Computed values

compound & system & method & remark & shortest Br-Rh bond length between adsorbate and surface [angstrom] \\
\hline
HBr on clean Rh(111) & coverage 1.01 × 10¹⁴ cm⁻², molecular state & RPBE & at best metastable, as a reacted form is lower in r2SCAN+rVV10 & 2.82 \\